DFT results

1. monoclinic Sr₂Cu(BO₃)₂ (space group #12): r²SCAN+U average net Bader charge per Sr atom 1.65 e, average net Bader charge per Cu atom 1.19 e, average net Bader charge per B atom 2.40 e, average net Bader charge per O atom -1.55 e